DFT results

Within PBEsol on HSE06 geometries, the C-N pair (C_Si–N_C) in 4H-silicon carbide (4H polytype, charge 0, spin 1/2, on the hexagonal site of C and the quasi-cubic site of Si, about Cs symmetry, nucleus: Si with 4 C at 1.87 to 1.90 Å, 2.66 Å from the atom with the most spin, mean of 2 alike) (remark: the isotropic part lacks core polarization) is found to have a Fermi-contact hyperfine coupling a for silicon-29 of -64.8 MHz and an anisotropic HF interaction constant b for ²⁹Si (defined by A∥ = a + 2b) of -3.24 MHz.